antipolar orthorhombic (Pbca) HfO2 with Ce on 6.25% of the cation sites, with the dopants filling adjacent cation planes in turn, normal to the polar phase's c axis, stress-free, Hf30Ce2O64 cell
functional: r²SCAN
smallest pseudocubic lattice constant: 5.039 Å
b_pc (a_pc ≤ b_pc ≤ c_pc): 5.089 Å
pseudocubic long-axis length: 5.249 Å